formula & space group & theory & formation energy [eV/atom] \\
\hline
U-Ni-Pt compound UNiPt4 & F-43m, no. 216 & DFT (r2SCAN) & -0.42 \\